We ran DFT (r2SCAN) on a neutral H interstitial defect in potassium indium double tungstate (P-3m1) (36-atom supercell, referenced to the pure elements) (remark: doubtful: the cell isn't fully relaxed) and found that its formation enthalpy is 1.59 eV.